Simulation summary

gaseous AlEt3(NCMe), NCMe: acetonitrile by PBE0-D3(BJ) -> d_Al-C (central atom-ligand bond) 1.985 Å, d_Al-N (central atom-ligand bond) 2.051 Å, intrinsic atomic orbital charge on the central Al 1.01 e, net Bader charge on the Al center 2.34 e
transition state of the gas-phase ligand exchange Mo(CH2CHCH2)Cp(CO)2 + AlH3 → MoH(CH2CHCH2)(CO)2 + AlH2Cp, singlet PES, step 1/2 by ωB97X-D3(BJ) -> r(Al–C) for the bond made in the reaction 2.32 Å, Mayer bond index of the Al-C bond that the reaction creates 0.42
gaseous AlMe2(NHMe) by PBE0-D3(BJ) -> d_Al-C (central atom-ligand bond) 1.955 Å, d_Al-N (central atom-ligand bond) 1.776 Å, intrinsic atomic orbital charge on the central Al 1.16 e, net Bader charge on the Al center 2.33 e
reactant complex of the gas-phase ligand exchange Al(CH3CH(CH3)O)(CH3)2 + AlH3 → AlH(CH3CH(CH3)O)(CH3) + AlH2(CH3), in the singlet electronic state by ωB97X-D3(BJ) -> r(Al–C) for the bond made in the reaction 3.89 Å, Mayer bond index of the Al-C bond that the reaction creates 0.00
gaseous AlMeI⁺, singlet, cation of: iodo(methyl)aluminium by ωB97X-D3(BJ) -> aluminum–carbon distance 1.904 Å, aluminum–iodine distance 2.342 Å, angle C-Al-I 180 deg
gaseous AlMe(AsH3)⁻, doublet, anion of: (arsine)(methyl)aluminium by ωB97X-D3(BJ) (remark: more diffuse functions might bind the anion more; the ion is at best metastable) -> aluminum–carbon distance 2.072 Å, aluminum–arsenic distance 2.616 Å, angle As-Al-C 88 deg
the gas-phase ligand exchange MoHCp(CO)3 + AlH3 → MoH2(CO)3 + AlH2Cp by ωB97X-D3(BJ) -> interatomic distance R(Al-C) of the newly created bond in the second product 2.23 Å, second-product Mayer bond order for the newly created Al–C bond 1.88, q_Hirshfeld(Al) in product 2 0.40 e
gaseous AlMe2(OSiMe3) by PBE0-D3(BJ) -> d_Al-C (central atom-ligand bond) 1.946 Å, d_Al-O (central atom-ligand bond) 1.691 Å, intrinsic atomic orbital charge on the central Al 1.28 e, net Bader charge on the Al center 2.37 e
homogeneous gas reaction in which Al(C2H5)3 and Si2H6 swap ligands to yield AlH(C2H5)2 and CH3CH2SiH2SiH3 by ωB97X-D3(BJ) -> r(Al–C) of the reacting bond in the first reactant 1.96 Å, Al–C Mayer bond order in the first reactant (reacting bond) 1.03, Hirshfeld charge q_Al in reactant 1 0.57 e, reacting Si-H bond distance in reactant 2 1.49 Å, Mayer bond order of the reacting Si-H bond in the second reactant 0.95, second reactant's Hirshfeld charge on the reaction-site silicon atom 0.2 e
pre-reaction complex of the gas-phase reaction Al(CH3)3 + SiH3OH → Al(OSiH3)(CH3)2 + CH4, singlet; second reactant: a molecular model of a lone silanol, in its smallest model; surface modeled: silica by ωB97X-D3(BJ) -> length of the Al–C bond that is cleaved in the reaction 1.98 Å, Mayer bond index of the Al-C bond that the reaction cleaves 1.03, length of the H–O bond that is cleaved in the reaction 0.96 Å, Mayer bond index of the H-O bond that the reaction cleaves 0.91, r(Al–O) for the bond made in the reaction 2.03 Å, Mayer bond index of the Al-O bond that the reaction creates 0.39
gaseous AlMe2(OiPr) by PBE0-D3(BJ) -> d_Al-C (central atom-ligand bond) 1.944 Å, d_Al-O (central atom-ligand bond) 1.697 Å, intrinsic atomic orbital charge on the central Al 1.26 e, net Bader charge on the Al center 2.36 e
gaseous Al(nBu)Cl2⁻, doublet, anion of: butyldichloroaluminium by ωB97X-D3(BJ) -> central atom–ligand distance d(Al–C) 2.001 Å, central atom–ligand distance d(Al–Cl) 2.220 Å, θ_min(C–Al–Cl) 108 deg, largest angle subtended at Al by C and Cl 110 deg, Cl–Al–Cl valence angle 106 deg
gaseous [AlEtCl2]2 by PBE0-D3(BJ) -> d_Al-C (central atom-ligand bond) 1.935 Å, r_min(Al–Cl), centre to ligand 2.099 Å, longest Al–Cl distance from central atom to ligand 2.291 Å, intrinsic atomic orbital charge on the central Al 0.96 e, net Bader charge on the Al center 2.36 e, through-space distance between the two central atoms 3.209 Å
the reactant complex of the gas-phase ligand exchange Pt(CH3)2(CO)2 + AlCl3 → Pt(CH3)Cl(CO)2 + Al(CH3)Cl2, singlet by ωB97X-D3(BJ) -> r(Al–C) for the bond made in the reaction 3.09 Å, Mayer bond index of the Al-C bond that the reaction creates 0.08
complex of Al(C2H5)2Cl with SiH2ClCH2CH3 formed when Al(C2H5)3 and SiH2Cl2 exchange ligands in the gas phase, in the singlet electronic state by ωB97X-D3(BJ) -> length of the Al–C bond that is cleaved in the reaction 4.12 Å, Mayer bond index of the Al-C bond that the reaction cleaves 0.00, length of the Si–Cl bond that is cleaved in the reaction 3.50 Å, Mayer bond index of the Si-Cl bond that the reaction cleaves 0.04, r(Al–Cl) for the bond made in the reaction 2.15 Å, Mayer bond index of the Al-Cl bond that the reaction creates 1.01
gaseous Al(iPr)2⁻, singlet, anion of: diisopropylaluminium by ωB97X-D3(BJ) -> central atom–ligand distance d(Al–C) 2.076 Å, C–Al–C valence angle 97 deg